Al2Ca6O (#225); SevenNet-l3i5 (machine-learned potential); bulk modulus K 32 GPa